* PdGe (F-43m): SCAN (remark: doubtful: it includes the strain energy of another functional's geometry) energy relative to the Pnma structure 459.6 meV/atom
* PtSi (Fm-3m): LDA (remark: doubtful: it includes the strain energy of another functional's geometry) energy relative to the Pnma structure 374.1 meV/atom
* NiGe (P63/mmc): PBE (remark: doubtful: it includes the strain energy of another functional's geometry) energy relative to the Pnma structure 31.89 meV/atom
* Mg<sub>2</sub>SiO<sub>4</sub> (Pbam): PBEsol energy relative to the Pnma structure 121.1 meV/atom
* CaF2 (P42/mnm): SCAN (remark: doubtful: it includes the strain energy of another functional's geometry) energy relative to the Pnma structure 59.41 meV/atom
* Ni2In-type CaH<sub>2</sub> (P6<sub>3</sub>/mmc): PET-OMat-S (machine-learned potential) energy relative to the Pnma structure 52.32 meV/atom
* NbPO5 (P4/nmm), started as P4/n: LDA (remark: doubtful: it includes the strain energy of another functional's geometry) energy relative to the Pnma structure -2.13 meV/atom
* CaCo<sub>2</sub>O<sub>4</sub> (Cmcm): MS2 (remark: doubtful: it includes the strain energy of another functional's geometry) energy relative to the Pnma structure 119.6 meV/atom
* CrP (P6<sub>3</sub>/mmc), initial structure: wurtzite: PET-OMat-S (machine-learned potential) energy relative to the Pnma structure 445.4 meV/atom
* ZrSi (P6<sub>3</sub>/mmc): PBEsol energy relative to the Pnma structure 784.8 meV/atom
* GeF2 (P212121): rev-vdW-DF2 energy relative to the Pnma structure -12.85 meV/atom
* cubic CsPbBr<sub>3</sub> (Pm-3m): PET-OMAD-S (machine-learned potential) energy relative to the Pnma structure 24.07 meV/atom
* MoO<sub>3</sub> (Cmcm): LDA energy relative to the Pnma structure 11.55 meV/atom
* BiF<sub>3</sub> (P6<sub>3</sub>/mmc): PBEsol energy relative to the Pnma structure 41.95 meV/atom
* BaH<sub>2</sub> (Fm-3m): PBEsol energy relative to the Pnma structure 53.84 meV/atom
* NaCl-type SnS: PBEsol (remark: doubtful) energy relative to the Pnma structure 35.05 meV/atom
* BaCO<sub>3</sub> (P6<sub>3</sub>/mmc): LDA energy relative to the Pnma structure 80.40 meV/atom
* PdSi (F-43m): PET-OMAD-S (machine-learned potential) energy relative to the Pnma structure 611.2 meV/atom
* NaCl-type HgO: LDA (remark: doubtful: it includes the strain energy of another functional's geometry) energy relative to the Pnma structure 124.3 meV/atom
* delta-HAlO<sub>2</sub> (Pnnm): PBE+D3(BJ) energy relative to the Pnma structure 27.40 meV/atom
* HFeO2 (Cmcm), started as Cmcm: SevenNet-l3i5 (machine-learned potential) energy relative to the Pnma structure 19.81 meV/atom
* CaCO<sub>3</sub> (P321): r²SCAN energy relative to the Pnma structure -4.45 meV/atom
* NiSi (P6<sub>3</sub>/mmc): PBE (remark: doubtful: it includes the strain energy of another functional's geometry) energy relative to the Pnma structure 480.1 meV/atom
* anatase-type ZrO<sub>2</sub>: PBE energy relative to the Pnma structure -110.1 meV/atom
* cubic BaCl<sub>2</sub>: LDA (remark: doubtful: it includes the strain energy of another functional's geometry) energy relative to the Pnma structure 4.03 meV/atom
* BaSi<sub>2</sub> (P6/mmm): LDA (remark: doubtful: it includes the strain energy of another functional's geometry) energy relative to the Pnma structure -27.90 meV/atom
* BaI2 (P-3m1): LDA (remark: doubtful: it includes the strain energy of another functional's geometry) energy relative to the Pnma structure 114.3 meV/atom
* NaMgF3 (Cmcm), started as Cmc21: LDA (remark: doubtful: it includes the strain energy of another functional's geometry) energy relative to the Pnma structure 27.57 meV/atom
* tetragonal SrSnO<sub>3</sub> (I4/mcm): r²SCAN (remark: doubtful: it includes the strain energy of another functional's geometry) energy relative to the Pnma structure 5.55 meV/atom
* NaCl-type SnSe: LDA (remark: doubtful) energy relative to the Pnma structure -8.73 meV/atom
* CoAs (P6<sub>3</sub>mc): WC (remark: doubtful: it includes the strain energy of another functional's geometry) energy relative to the Pnma structure 381.4 meV/atom